Calculated properties

We ran r2SCAN on TiSiO4 [Cmmm, no. 65] and found that its theoretical smallest direct gap is 1.633 eV.
We ran GW (G₀W₀@PBE) on SnO2 [Fd-3m, no. 227] (with the lattice vectors of TiO2) and found that its theoretical smallest direct gap is 6.260 eV. Measurements on unstrained SnO2 (P42/mnm) find a band gap of 3.47 eV (298 K).
We ran GW (G₀W₀@PBE) on Na3As-type Na3Sb (8 GPa) and found that its theoretical smallest direct gap is 1.872 eV. Measurements on Na3Sb (hexagonal, Na3As type, P63/mmc) find a band gap of 1.1 eV (n-type).
When Al2SeS [P-6m2] is calculated with r2SCAN, the theoretical smallest direct gap is 2.722 eV.
When InGa3Te2Se2 [P3m1, no. 156] ((0001) in-plane biaxial strain of -0.8%) is calculated with vdW-DF-cx, the theoretical smallest direct gap is 0.468 eV.
When ordered CdSe0.5Te0.5 [R3m, no. 160] (+2.4% (0001) biaxial strain, out-of-plane dimension fixed) is calculated with GLLB-SC, the theoretical smallest direct gap is 0.700 eV.
When Cs3RbLi2In2I12 [R3m] is calculated with r2SCAN, the theoretical smallest direct gap is 1.460 eV.
We ran PW91 on PbSc2HfO6 [P4/mmm] and found that its theoretical smallest direct gap is 1.031 eV.